Compound  System  Method  Remark  ΔEf w.r.t. 0.875 SrTiO3 + 0.125 SrZrO3 (both perovskite) [meV per formula unit]
perovskite cell of 8 SrTiO3 units with 1 of its titanium atoms replaced by zirconium  unstressed  HSE06 on r2SCAN+rVV10 geometries  not checked against measurements  41.7